A pair made of a H interstitial defect and Si on the N site in beta-silicon nitride (P6$_3$/m, #176) (N site in a shell of 3 Si, mean radius 1.74 Å, charge states +1 and 0 with net moments of 1 μB and 0 μB respectively) was studied in HISS (remark: one charge is never the lowest (negative U); such barriers missed their lab check, and real ones can be far lower), where its nonradiative electron capture barrier in the Marcus approximation, charge state +1 before capture equals 2.07 eV and its Marcus barrier for hole capture in charge state 0 equals 0.01 eV.

An In atom (bonded to 5 O; 3.91 Å from the defect) at an O vacancy (charge +2; the missing O was bonded to 2 In and 2 Ga; nearest metals Ga at 2.3 Å, In at 2.4 Å, Ga at 2.4 Å, In at 2.4 Å and Ga at 3.3 Å) in amorphous In-Ga-O with In:Ga = 1:2 was studied in r2SCAN meta-GGA (remark: not checked against measurements; a learned potential made the glass; without the cell's charged background, about 0.2 eV higher per unit of positive charge; with the core hole its sign may differ), where its ΔE$_B$(In 1s, initial state) with respect to the pristine-film In average equals 0.66 eV and its initial-state chemical shift of the In 1s XPS binding energy from the same atom's defect-free value equals 0.03 eV.

Re replacing In in bixbyite indium sesquioxide (Ia$\bar{3}$, #206) (In site with O coordination number 6 and average bond distance 2.18 Å, supercell moment 2 μB for charge +2, 3 μB for charge +1, metastable atomic arrangement for charge +2) was studied in HSE06 hybrid DFT (remark: the host also self-traps holes; such barriers missed their lab check, and real ones can be far lower), where its Marcus barrier for hole capture in charge state +1 equals 0.21 eV.

Within HSE06 hybrid DFT, substitutional Sn on an Ga site near the amorphous Al$_2$O$_3$/amorphous InGa$_3$Zn$_2$O$_8$ interface (6.3 Å into the amorphous InGa3Zn2O8 from interface 1, at a site bonded to 4 O, Fermi level at the VBM of amorphous InGa3Zn2O8, against grey Sn and α-Ga) (remark: one site in one model; a hybrid's energy for a metal is a doubtful reference; not checked against measurements) is found to have a formation energy, charge state +1 of -1.10 eV.

Bi replacing Zn in ordered Mg$_{0.125}$Zn$_{0.875}$Se (F$\bar{4}$3m, #216) (ordered compound, not a random alloy, Wyckoff site 4b, 4 × Se at d$_{avg}$ = 2.47 Å) was studied in r2SCAN with HSE06 band edges + a polaron self-interaction correction (remark: such peaks were too low in GaN), where its photoluminescence peak energy for radiative recombination of a valence-band hole with the defect in charge state 0 equals 1.37 eV.

SiH$_4$ adsorbed on the I-precovered (5.6 nm⁻²), Si-terminated (112) surface of tetragonal MoSi$_2$ (in-plane cell area 1.24 nm²) was studied in rev-vdW-DF2 (remark: this method missed its lab check on clean surfaces; the surface itself rearranges; the search may have missed a lower arrangement of the layer), where its ΔE$_{ads}$ (negative for stable adsorption) equals -0.22 eV and its change in adsorption energy relative to the clean surface (positive = weaker binding) equals 0.00 eV.

Within r2SCAN meta-GGA, an O atom (bonded to 3 Ga; 3.07 Å from the defect) at an O vacancy (charge 0; the missing O was bonded to 3 Ga; nearest metals Ga at 1.5 Å, Ga at 1.6 Å, Ga at 2.1 Å, Ga at 3.2 Å and Ga at 3.4 Å) in amorphous Ga2O3 (remark: not checked against measurements; a learned potential made the glass; with the core hole its sign may differ) is found to have a ΔE$_B$(O 1s, initial state) with respect to the pristine-film O average of 0.61 eV and an initial-state chemical shift of the O 1s XPS binding energy from the same atom's defect-free value of 0.25 eV.

polar o-ZrO$_2$ co-doped with cation-site Sc (6.25%) and anion-site Cl (3.12%) (unstressed, one Zr$_{30}$Sc$_2$O$_{62}$Cl$_2$ special quasi-random structure, single-domain, long axis labelled 1, positive 3 along the polarization relative to the fluorite parent phase) was studied in r2SCAN meta-GGA (remark: not checked against measurements), where its piezoelectric tensor element e33 equals -1.78 C/m2, its piezoelectric tensor element e31 equals -2.25 C/m2, its piezoelectric tensor element e32 equals -2.06 C/m2, its piezoelectric tensor element e15 equals -0.39 C/m2 and its piezoelectric tensor element e24 equals 0.64 C/m2.

A Ga atom (with a share of the trapped electrons; neighbours O at 1.89, 1.91 and 1.95 Å; nearest metal In at 2.66 Å; 1.62 Å from the defect) at an O vacancy holding one H (charge -1; as H on metal; the missing O was bonded to 3 In and 1 Ga; nearest metals Ga at 1.6 Å, In at 1.8 Å, In at 2.3 Å, In at 2.7 Å and In at 3.4 Å) in non-crystalline In–Ga–Zn oxide with [In]:[Ga]:[Zn] = 3:1:1 was studied in r2SCAN meta-GGA (remark: such values missed their lab check; a learned potential made the glass; metals trap two of the electrons, and in HSE06 such forms are almost never as stable as charge +1), where its ⁷¹Ga QCC (C_Q) equals -19.8 MHz and its electric-field-gradient (EFG) asymmetry η equals 0.87.

Within r2SCAN meta-GGA, sulfur substituted on an Si site at the coincidence interface of tetragonal MoSi$_2$(110) with titanium(0001) (occupying the Si lattice site 0.5 Å from the boundary plane, 0.71 nm² of interface per impurity atom, 4:9 surface cell coincidence, in-plane misorientation 0.1°, Ti slab strained by 2.8% and 2.5%) (remark: not checked against measurements; an idealized interface, with no sites tried inside the Ti; a lower structure may exist; a lower, rearranged form isn't counted) is found to have a ΔE$_{seg}$ from a substitutional site in bulk MoSi$_2$ (negative = attractive) of -1.46 eV.

Sc replacing Si in Si$_2$CN$_4$ (silicon carbodiimide nitride) (Aea2, #41) was studied in DD-RSH-CAM (remark: this method missed its lab check on levels), where its E$_{ZPL}$ (electron capture, initial charge 0) equals 5.88 eV, its structural relaxation energy after a defect of charge 0 captures an electron equals 0.73 eV, its mean phonon energy E$_{ph}$ for capture of an electron by the 0 charge state equals 87 meV, its lower bound on the Huang–Rhys factor S for electron capture in charge state 0 equals 8.4, its classical activation energy for non-radiative electron capture by a centre of charge 0 equals 9.16 eV and its luminescence peak if a centre of charge 0 captures an electron radiatively equals 5.15 eV.

AlEt3 adsorbed on fluorinated rutile SnO2(110), with 4.7 terminal F and 4.7 bridging F per nm² (coverage 0.78 per nm², reacted: its Al on 2 F, rearranged, and in the adsorbate 1 Al-C bond opened and 1 C-C bond formed) was studied in rev-vdW-DF2//r2SCAN+rVV10 (remark: not checked against measurements; electrons probably enter the slab's conduction band, so it's sensitive to the cell and method; depends on the slab's thickness; counts from the monomer, though the vapour can be largely dimers), where its energy change on reactive adsorption of the gas-phase molecule (negative if exothermic) equals -5.02 eV.